First-principles data

With PBEsol (partly with r2SCAN force constants) + T-matrix, we obtain for Gd on Ga's site in ZnInGaO4 (R3m) (ordered model, neutral) (remark: not checked against measurements; the real, disordered material conducts heat much less well) a lowest frequency of resonant phonon scattering, identified from phase shifts, sharp or broad of 2.2 THz.
With PBEsol (partly with r2SCAN force constants) + T-matrix, we obtain for a Mg atom occupying an In lattice site (Mg_In) in zinc blende InP (F4̄3m) (charge -1) (remark: not checked against measurements; the defect's scattering is probably a little low; a charged defect's resonance can depend on the cell's size; the change in the bonds probably reaches beyond the atoms calculated) a lowest frequency of resonant phonon scattering, identified from phase shifts, sharp or broad of 2.8 THz.
Calculations on a Sb atom occupying an Al lattice site (Sb_Al) in zinc blende AlP (neutral) with r2SCAN + T-matrix (remark: not checked against measurements) yield a lowest frequency of resonant phonon scattering, identified from phase shifts, sharp or broad of 1.5 THz.
Calculations on a Pb atom occupying a C lattice site (Pb_C) in 3C-SiC (F4̄3m) (charge +3, 3 unpaired electrons) with r2SCAN + T-matrix (remark: not checked against measurements; the defect's scattering is probably a little low; a charged defect's resonance can depend on the cell's size; leaves out scattering by the defect's spin or reorientation) yield a lowest frequency of resonant phonon scattering, identified from phase shifts, sharp or broad of 2.5 THz.